r2SCAN gives Al1 K3 O3 in C2/m, No. 12 a density of 2.66 g/cm³, an energy above competing phases of -20 meV/atom and a cohesive energy of 4.27 eV/atom.
r2SCAN predicts that Pd2 Zn1 in I4/mmm, No. 139 has a density of 10.79 g/cm³, an energy above competing phases of 13 meV/atom, a cohesive energy of 3.68 eV/atom and a states at Fermi level of 0.30 per eV per atom.